Computed values

compound  space group  system  method  result
tetragonal Mo3 Nb3 Ni2  P4mm  -  MACE-MPA-0 (machine-learned potential)  V/N 15.5 Å3/atom
tetragonal Ca1 Fe1 Ni1 Si2  I-4m2  -3% biaxial strain in the (001) plane, other dimensions held  MACE-MPA-0 (machine-learned potential)  strain energy 21.80 meV/atom; direction-averaged in-plane stress σip (positive for tension) -8.084 GPa